a-SiO$_2$ (4.1 OH/nm²), etch step (*O)Si(OH)3 + H2O(g) → *OH + Si(OH)4(g) (H2O breaking the last Si-O back bond, with a neighbouring group of the surface as the proton's relay; once the site has reacted with 2 H2O), scission of the 1.63 Å bond at the Si with starting Si-O bonds of 1.62, 1.63, 1.63 and 1.63 Å, in-plane cell area 1.45 nm²; HSE06-D3(BJ)//r2SCAN+rVV10 with a ωB97M-V cluster correction (remark: not checked against measurements; one patch of a glass that a learned potential made; one site of one small amorphous model; the surface is metastable, as it has a lower form); ΔE$_{ads}$ prior to reaction (< 0 when bound) -0.69 eV; reaction energy from separated reactants to separated products 0.81 eV; ΔE (separated reactants → adsorbed products) -0.12 eV; desorption energy of the gas-phase product 0.93 eV
a-InGaZnO$_4$ obtained at a quenching rate of 270 K ps⁻¹, O atom (bonded to 1 In and 3 Zn; 3.26 Å from the defect) at interstitial H (charge -1; as H on metal; nearest metals Zn at 1.7 Å, In at 1.8 Å, Ga at 3.0 Å, Zn at 3.0 Å and Ga at 3.5 Å); DFT (r2SCAN) (remark: such values missed their lab check; a learned potential made the glass; usually not the lowest form at this charge); ¹⁷O quadrupolar coupling constant C_Q 3.61 MHz; η$_Q$ 0.47
pristine Ru(0001), gain peak (mostly the umbrella of CH3 bonded to N) in the infrared difference spectrum (after less before, reacting groups only, field normal to the surface, 20 cm-1 line width) of the step Hf(NMe2)4 → Hf(NMe2)3* + NMe2*, in-plane cell area of 1.0 nm²; r2SCAN+rVV10 (remark: not checked against measurements; the product may have lower forms); gain in integrated IR intensity per cell, taken as that of one line of matching height 1.8 km/mol
polar orthorhombic (Pca21) HfO2, (101) film at +2% biaxial strain; DFT (r2SCAN) (remark: not checked against measurements); a-axis length 5.260 Å; lattice constant b 5.130 Å; c 5.066 Å